surface reaction AlHCl_ads → AlH_ads + Cl_ads on RhAl(110), Al/Rh termination
functional: rev-vdW-DF2
aluminum-chlorine distance in the activated complex (bond being broken): 2.71 Å
ν‡ (magnitude of the imaginary frequency, fixed slab): 80 cm-1
Q_ads^TS (Bader, net): 0.37 e
ZPE(TS) − ZPE(reactant state): -0.01 eV

AlHCl2* → AlHCl* + Cl* on the Al-terminated Al3Ta(110) surface
functional: rev-vdW-DF2
aluminum-chlorine distance in the activated complex (bond being broken): 3.33 Å
ν‡ (magnitude of the imaginary frequency, fixed slab): 56 cm-1
Q_ads^TS (Bader, net): -1.23 e
ZPE(TS) − ZPE(reactant state): -0.02 eV

surface reaction AlHCl_ads → AlH_ads + Cl_ads on Al3Sc(111), Al/Sc termination
functional: rev-vdW-DF2
aluminum-chlorine distance in the activated complex (bond being broken): 3.15 Å
ν‡ (magnitude of the imaginary frequency, fixed slab): 48 cm-1
ZPE(TS) − ZPE(reactant state): -0.04 eV

AlCl₃* dissociation to AlCl₂* + Cl* on the NiAl(110) surface exposing both Al and Ni
functional: rev-vdW-DF2
aluminum-chlorine distance in the activated complex (bond being broken): 2.91 Å
ν‡ (magnitude of the imaginary frequency, fixed slab): 10 cm-1
Q_ads^TS (Bader, net): -0.41 e
ZPE(TS) − ZPE(reactant state): -0.02 eV

bond scission of adsorbed Al(CH3)2Cl that gives Al(CH3)2* and Cl* on molybdenum (110)
functional: rev-vdW-DF2
remark: it probably has a faster way to split
aluminum-chlorine distance in the activated complex (bond being broken): 2.48 Å
ν‡ (magnitude of the imaginary frequency, fixed slab): 44 cm-1
Q_ads^TS (Bader, net): -0.32 e
ZPE(TS) − ZPE(reactant state): -0.01 eV

elementary step AlCl* → Al* + Cl* on the Al-terminated (100) surface of RuAl
functional: rev-vdW-DF2
aluminum-chlorine distance in the activated complex (bond being broken): 3.65 Å
ν‡ (magnitude of the imaginary frequency, fixed slab): 58 cm-1
Q_ads^TS (Bader, net): -0.90 e
ZPE(TS) − ZPE(reactant state): -0.01 eV

bond scission of adsorbed AlHCl that gives AlH* and Cl* on cobalt (0001)
functional: rev-vdW-DF2
remark: the saddle is mainly another motion than the bond's breaking
aluminum-chlorine distance in the activated complex (bond being broken): 2.36 Å
ν‡ (magnitude of the imaginary frequency, fixed slab): 22 cm-1
Q_ads^TS (Bader, net): 0.47 e
ZPE(TS) − ZPE(reactant state): -0.01 eV

the reaction Al(CH3)Cl* → Al(CH3)* + Cl* on Al/Co-terminated CoAl(110)
functional: rev-vdW-DF2
aluminum-chlorine distance in the activated complex (bond being broken): 2.60 Å
ν‡ (magnitude of the imaginary frequency, fixed slab): 66 cm-1
Q_ads^TS (Bader, net): 0.33 e
ZPE(TS) − ZPE(reactant state): -0.01 eV

elementary step AlCl* → Al* + Cl* on the Al-terminated (110) surface of Al3Ti
functional: rev-vdW-DF2
aluminum-chlorine distance in the activated complex (bond being broken): 2.77 Å
ν‡ (magnitude of the imaginary frequency, fixed slab): 65 cm-1
Q_ads^TS (Bader, net): -0.61 e
ZPE(TS) − ZPE(reactant state): -0.02 eV

the reaction AlCl3* → AlCl2* + Cl* on Cu(111)
functional: rev-vdW-DF2
aluminum-chlorine distance in the activated complex (bond being broken): 3.66 Å
ν‡ (magnitude of the imaginary frequency, fixed slab): 23 cm-1
Q_ads^TS (Bader, net): -0.19 e
ZPE(TS) − ZPE(reactant state): -0.01 eV

surface reaction AlClI2_ads → AlI2_ads + Cl_ads on IrAl(110), Al/Ir termination
functional: rev-vdW-DF2
remark: further bonds break past the saddle
aluminum-chlorine distance in the activated complex (bond being broken): 3.19 Å
ν‡ (magnitude of the imaginary frequency, fixed slab): 50 cm-1
Q_ads^TS (Bader, net): 0.10 e
ZPE(TS) − ZPE(reactant state): -0.01 eV

bond scission of adsorbed Al(CH3)Cl2 that gives Al(CH3)Cl* and Cl* on rhodium (211)
functional: rev-vdW-DF2
aluminum-chlorine distance in the activated complex (bond being broken): 2.59 Å
ν‡ (magnitude of the imaginary frequency, fixed slab): 84 cm-1
Q_ads^TS (Bader, net): 0.51 e
ZPE(TS) − ZPE(reactant state): -0.01 eV